Task: estimate the r2SCAN+rVV10 result for Li₄MgS₃ in P-43m, #215.
Answer: density 1.63 g/cm³, energy above competing phases 409 meV/atom and cohesive energy 3.34 eV/atom